formula, space group, system, theory, remark, result
V, -, "(110) film, about 11 Å thick, with Mn for the outermost V", GGA-PBEsol, -, electron work function 3.70 eV
FeNiI4, P21/m, -, rVV10, -, E_form -0.43 eV per atom
GaCo4Be2Ge, R-3m, -, PET-OMat-S (machine-learned potential), without LO-TO splitting, ω_max(Γ) 393 cm-1
1T-PdTe2, -, "(10-10) face, thickness t = 14.0 Å", GGA-PBEsol, -, surface energy γ 0.56 J m-2